r2SCAN run on Ca3LaFe4C4 in I4mm finished: atomic volume = 16.3 Å³/atom